Simulation summary

Within GGA-PBEsol, Li2MgGeO4 (space group C2/m) is found to have a mean interatomic distance between lithium and its 6 nearest neighbouring atoms of 2.145 angstrom.